Calculated properties

ωB97X-D3(BJ) predicts that gaseous POCl3⁻ (doublet, anion of: phosphoryl chloride) has a P–O interatomic distance of 1.469 angstrom, a distance from the P centre to the nearest ligand Cl atom of 2.111 angstrom, a longest P(center)–Cl(ligand) distance of 2.278 angstrom, a smallest ∠(Cl–P–Cl) of 98 °, a widest Cl–P–Cl angle of 135 ° and a minimum bond angle θ(Cl–P–O) of 107 °.
B3LYP-D4/C-PCM gives the third transition state in the aqueous cleavage of the P-O bond of PO(OH)2-OSi(OH)3 (a cluster model of phosphosilicate glass) by water (3 further explicit waters, in pure water, associative path; at this point: P-O breaks and H transfer) an interatomic distance r(P-O) for the bond to the departing group of 2.163 angstrom and an unsigned wavenumber of the imaginary mode of 176 cm^-1.
ωB97X-D3(BJ) predicts that gaseous P(OMe)⁺ (doublet, cation of: methoxophosphorus) has a P–O interatomic distance of 1.514 angstrom.
B3LYP-D4/C-PCM gives the second transition state in the aqueous cleavage of the P-O bond of PO(OH)2-OSi(OH)3 (a cluster model of phosphosilicate glass) by F⁻ (3 further explicit waters, etchant at 1 mol/L, associative path; at this point: P-O breaks and H transfer) an interatomic distance r(P-O) for the bond to the departing group of 2.150 angstrom and an unsigned wavenumber of the imaginary mode of 175 cm^-1.
B3LYP-D4/C-PCM predicts that the first transition state in the aqueous cleavage of the P-O bond of [PH(O)2-OPH(O)2]²⁻ by water (3 further explicit waters, in pure water, associative path; at this point: P-O forms and 2 H transfers) (remark: continuum solvation is poor at so high a charge) has an interatomic distance r(P-O) for the bond to the departing group of 1.686 angstrom, an unsigned wavenumber of the imaginary mode of 200 cm^-1, an incipient P–O bond length of 2.193 angstrom and a ∠(incoming group···central atom–leaving group) of 166 °.
B3LYP-D4/C-PCM predicts that the intermediate in the aqueous cleavage of the P-O bond of [PH(O)2-OCH2CH3]⁻ by OH⁻ (3 further explicit waters, etchant at 1 mol/L, associative path; at this point: adduct) (remark: continuum solvation is poor at so high a charge) has an interatomic distance r(P-O) for the bond to the departing group of 1.899 angstrom.
B3LYP-D4/C-PCM predicts that the second transition state in the aqueous cleavage of the P-O bond of PO(OH)2-OPO(OH)2 (a cluster model of phosphosilicate glass) by F⁻ (3 further explicit waters, etchant at 1 mol/L, associative path; at this point: P-O breaks and 2 H transfers) has an interatomic distance r(P-O) for the bond to the departing group of 2.115 angstrom and an unsigned wavenumber of the imaginary mode of 138 cm^-1.
B3LYP-D4/C-PCM gives the intermediate in the aqueous cleavage of the P-O bond of PO(OH)2-OSi(OH)3 (a cluster model of phosphosilicate glass) by HF (3 further explicit waters, etchant at 1 mol/L, associative path; at this point: adduct) an interatomic distance r(P-O) for the bond to the departing group of 1.648 angstrom, a d(P–F) of the new bond of 1.703 angstrom and an angle of the new bond relative to the bond to the leaving group of 179 °.
B3LYP-D4/C-PCM predicts that the second transition state in the aqueous cleavage of the P-O bond of PO(OH)2-OPO(OH)2 (a cluster model of phosphosilicate glass) by HF2⁻ (3 further explicit waters, etchant at 1 mol/L, associative path; at this point: H transfer) has an interatomic distance r(P-O) for the bond to the departing group of 1.753 angstrom and an unsigned wavenumber of the imaginary mode of 674 cm^-1.
B3LYP-D4/C-PCM predicts that the first transition state in the aqueous cleavage of the P-O bond of PO(OH)2-OSi(OH)3 (a cluster model of phosphosilicate glass) by acid hydrolysis with H3O⁺ (3 further explicit waters, etchant at 1 mol/L, associative path; at this point: P-O forms and H transfer) has an interatomic distance r(P-O) for the bond to the departing group of 1.570 angstrom, an unsigned wavenumber of the imaginary mode of 316 cm^-1, an incipient P–O bond length of 1.865 angstrom and a ∠(incoming group···central atom–leaving group) of 87 °.
B3LYP-D4/C-PCM gives the intermediate in the aqueous cleavage of the P-O bond of PO(OH)2-OSi(OH)3 (a cluster model of phosphosilicate glass) by water (helped by H3PO4) (3 further explicit waters, etchant at 1 mol/L, associative path; at this point: adduct) an interatomic distance r(P-O) for the bond to the departing group of 1.751 angstrom.